DFT results

tin germanide SnGe$_5$ (C222$_1$, orthorhombic), boron-for-germanium substitution (BGe) (site 2 of 4), 1 of 20 replaced / DFT-PBEsol (remark: doubtful: it relaxed to a cell whose proportions differ from the given one's by over 8%) / ΔE$_{sub}$: 0.89 eV
Sr$_2$In intermetallic (P31m, trigonal), silver-for-indium substitution (AgIn) (6-fold site), 1 of 9 replaced / DFT-r2SCAN / ΔE$_{sub}$: 0.71 eV
Cu3AsS4 (I-42m), Au substituting for As, 1 in 4 / TM (remark: doubtful: it includes the strain energy of another functional's geometry) / ΔE$_{sub}$: 1.30 eV
ordered Sn$_{0.25}$Si$_{0.75}$ (P3m1, trigonal), aluminum-for-tin substitution (AlSn) (site 2 of 2), 1 of 8 replaced / PET-OMAD-S (machine-learned potential) / ΔE$_{sub}$: 0.09 eV
MnFePtNi$_5$ intermetallic (Pmmm, orthorhombic), vanadium-for-manganese substitution, 1 of 4 replaced / PET-OMat-S (machine-learned potential) / ΔE$_{sub}$: -0.33 eV
F$_4$NbOTl (C2, monoclinic), germanium-for-niobium substitution (GeNb), 1 of 4 replaced / DFT-r2SCAN (remark: doubtful: it includes the strain energy of another functional's geometry) / ΔE$_{sub}$: 6.52 eV
1T-silicon ditelluride, chlorine-for-tellurium substitution (ClTe), 1 of 18 replaced / optPBE-vdW / ΔE$_{sub}$: -1.42 eV
zirconium titanium vanadium carbide Zr$_2$Ti$_3$VC$_6$ (P4/mmm, tetragonal), tantalum-for-titanium substitution (Ta$_{Ti}$) (site 2 of 2), 1 of 12 replaced / r2SCAN+SOC (remark: doubtful: it includes the strain energy of another functional's geometry) / ΔE$_{sub}$: -0.08 eV
Ag$_3$NO$_3$Se (R3c, rhombohedral), antimony-for-selenium substitution (SbSe), 1 of 4 replaced / MACE-MPA-0 (machine-learned potential) / ΔE$_{sub}$: -1.25 eV
lead(II,IV) oxide (P4$_2$/mbc, tetragonal), germanium-for-lead substitution (GePb) (6-fold site), 1 of 12 replaced / DFT-HSE06 (remark: doubtful: it includes the strain energy of another functional's geometry) / ΔE$_{sub}$: -2.36 eV
Bi2O2Se (I4/mmm), In substituting for Bi, 1 in 10 / DFT-HSE06 / ΔE$_{sub}$: -0.28 eV
PtCuAl intermetallic (P$\bar{3}$m1, trigonal), palladium-for-platinum substitution (PdPt), 1 of 12 replaced / OFR2 (remark: doubtful: it includes the strain energy of another functional's geometry) / ΔE$_{sub}$: 0.29 eV
hafnium zirconium nitride Hf$_6$ZrN$_7$ (C2/m, monoclinic), sulfur-for-nitrogen substitution (SN) (site 3 of 4), 1 of 21 replaced / DFT-HSE06 / ΔE$_{sub}$: 2.59 eV
Hf3S4Te2 (P3m1), Zr substituting for Hf (site 2 of 3), 1 in 12 / PET-OMat-S (machine-learned potential) (remark: doubtful: it includes the strain energy of another functional's geometry) / ΔE$_{sub}$: 0.05 eV
D019 Ir$_3$W, platinum-for-tungsten substitution (PtW), 1 of 6 replaced / DFT (LDA) (remark: doubtful: it includes the strain energy of another functional's geometry) / ΔE$_{sub}$: 2.06 eV
TiW intermetallic (I4/mmm, tetragonal), hafnium-for-titanium substitution (HfTi) (14-fold site), 1 of 16 replaced / DFT-r2SCAN / ΔE$_{sub}$: 0.37 eV
vanadium aluminum carbide MAX phase, silver-for-aluminum substitution (Ag$_{Al}$), 1 of 8 replaced / OFR2 (remark: doubtful: it includes the strain energy of another functional's geometry) / ΔE$_{sub}$: 1.38 eV
ordered In$_{0.75}$Al$_{0.25}$N (P3m1, trigonal), lead-for-indium substitution (PbIn) (site 1 of 6), 1 of 18 replaced / DFT-PBEsol / ΔE$_{sub}$: 1.86 eV
Hf2SnS3Se3 (P3m1), In substituting for Sn, 1 in 4 / MACE-MPA-0+D3(BJ) (machine-learned potential) / ΔE$_{sub}$: 0.11 eV
francium manganese chloride FrMnCl$_3$ (P6$_3$/mmc, hexagonal), bismuth-for-manganese substitution (BiMn), 1 of 6 replaced / DFT-r2SCAN / ΔE$_{sub}$: 3.55 eV
Ti$_2$Pd$_3$In intermetallic (P$\bar{3}$m1, trigonal), scandium-for-titanium substitution (ScTi) (next to 3 In, 8 Pd and 3 Ti), 1 of 12 replaced / DFT (LDA) (remark: doubtful: it includes the strain energy of another functional's geometry) / ΔE$_{sub}$: -0.89 eV
strontium yttrium silver selenide SrYAgSe$_3$ (Cmcm, orthorhombic), sulfur-for-selenium substitution (SSe) (5-fold site), 1 of 18 replaced / AM05 (remark: doubtful: it includes the strain energy of another functional's geometry) / ΔE$_{sub}$: -0.08 eV
cobalt silicide Co$_3$Si$_2$ (P$\bar{3}$m1, trigonal), aluminum-for-silicon substitution (AlSi), 1 of 12 replaced / mBEEF (remark: doubtful: it includes the strain energy of another functional's geometry) / ΔE$_{sub}$: 0.74 eV
Ti6Ni7Al16 (Fm-3m), Si substituting for Al (12-fold site), 1 in 16 / r2SCAN+rVV10 / ΔE$_{sub}$: -0.42 eV
L12 InNi$_3$, manganese-for-indium substitution (MnIn), 1 of 8 replaced / DFT-PBEsol / ΔE$_{sub}$: 0.14 eV
Hf3TiS2Se6 (P3m1), As substituting for Se (site 4 of 6), 1 in 18 / r2SCAN+D3(BJ) / ΔE$_{sub}$: 2.28 eV
NiAs-type TiSe (P63/mmc), Sc substituting for Ti, 1 in 18 / optB86b-vdW (remark: doubtful: it includes the strain energy of another functional's geometry) / ΔE$_{sub}$: -0.79 eV
iron nickel boride Fe$_2$NiB$_2$ (P4/mbm, tetragonal), aluminum-for-iron substitution (AlFe), 1 of 16 replaced / DFT-r2SCAN (remark: doubtful: it includes the strain energy of another functional's geometry) / ΔE$_{sub}$: 0.04 eV
Cd2HgZnTe4 (P-42m), In substituting for Zn, 1 in 4 / SG4 / ΔE$_{sub}$: 0.89 eV
RuCu$_3$Al$_8$ intermetallic (Pm$\bar{3}$m, cubic), lithium-for-copper substitution (LiCu), 1 of 6 replaced / DFT-PBEsol / ΔE$_{sub}$: 1.22 eV
As$_2$In$_3$Sb (P6$_3$mc, hexagonal), tin-for-arsenic substitution (SnAs) (site 1 of 2), 1 of 12 replaced / SevenNet-0 (machine-learned potential) / ΔE$_{sub}$: 0.62 eV
lithium calcium hafnium fluoride Li$_2$CaHfF$_8$ (I$\bar{4}$, tetragonal), chlorine-for-fluorine substitution (ClF) (next to 1 Hf and 1 Li), 1 of 32 replaced / DFT-HSE06 / ΔE$_{sub}$: 3.28 eV